Simulation summary

optB86b-vdW predicts that a nanosheet of AsSbSe$_2$Te (remark: doubtful) has an E$_{vac}$ − E$_{CBM}$ of 4.9 eV. optB86b-vdW gives a sheet of ZrSSe (+1% biaxial strain in its plane) (remark: doubtful) an E$_{vac}$ − E$_{CBM}$ of 5.3 eV. PW91 predicts that a nanosheet of GaSe (gallium monoselenide) (-1% uniaxial strain along the shortest lattice vector) has an E$_{vac}$ − E$_{CBM}$ of 4.0 eV. PBE gives a nanosheet of Mo$_2$S$_3$Se (+0.75% uniaxial strain along the shortest lattice vector) (remark: doubtful) an E$_{vac}$ − E$_{CBM}$ of 4.0 eV. PBE predicts that a sheet of Pt3S3Te2Se (-1% biaxial strain in its plane) (remark: doubtful) has an E$_{vac}$ − E$_{CBM}$ of 3.9 eV. LDA predicts that a sheet of ZrS2 (-1.5% biaxial strain in its plane) has an E$_{vac}$ − E$_{CBM}$ of 5.6 eV. LDA gives a nanosheet of SrSnF$_2$I$_2$ (remark: doubtful) an E$_{vac}$ − E$_{CBM}$ of 4.1 eV. HSE06@PBE predicts that a sheet of SnSSe (remark: doubtful) has an E$_{vac}$ − E$_{CBM}$ of 5.2 eV.